{"formula": "silicon substituted on the hafnium site at the 180° domain wall on (010) in ferroelectric Pca2_1 HfO2", "case": "tetragonal pattern not reversed, polar layers in register, biaxially strained +1% across the polar axis, charge 0, defect at (0, 0, 0) of the non-polar parent's unit cell, 53 Å² of wall per defect", "xc": "r2SCAN+rVV10", "remark": "not checked against measurements", "size of its energy difference between the two domains [eV]": 0.000}
{"formula": "Gd in place of Hf at the head-to-tail 90° domain wall on (011) in polar orthorhombic (Pca21) Hf0.5Zr0.5O2", "case": "a twin that exchanges b and c, by the operation (a,c,b), cations ordered in planes that alternate along a, charge -1, defect at (0, 0, 0) of the non-polar parent's cell, one defect per 75 Å² of wall", "xc": "r2SCAN+rVV10", "remark": "not checked against measurements; the periodic cell distorts the wall's potential step; uncorrected for its images' field, which can attract the wall", "size of its energy difference between the two domains [eV]": 0.000}
{"formula": "La_Al at the 180° domain wall parallel to (10-10) in hexagonal wurtzite AlN", "case": "inversion boundary IDB* with zigzag structure, defect with q = 0, periodic wall area 185 Å² per defect", "xc": "LDA on r2SCAN+rVV10 geometries", "remark": "not checked against measurements", "size of its energy difference between the two domains [eV]": 0.000}